According to hybrid DFT (HSE06), hexagonal CeHBrCl (space group P6$_3$mc) has a calculated band gap energy E$_g$ of the free-standing monolayer of 4.24 eV.
At the hybrid DFT (HSE06) level, FeI2 (space group C2/m) shows a calculated band gap energy E$_g$ of the free-standing monolayer of 2.98 eV.